First-principles data

Crystal & Symmetry & Theory & Mass density [g/cm^3] & Formation energy with respect to competing phases [meV per atom] & Atomization energy per atom [eV atom⁻¹] & Density of states at the Fermi level [per eV per atom] \\
\hline
Hf$_{2}$PS$_{2}$ & No. 166 & r2SCAN+rVV10 & 7.36 & 37 & 6.24 & 0.27 \\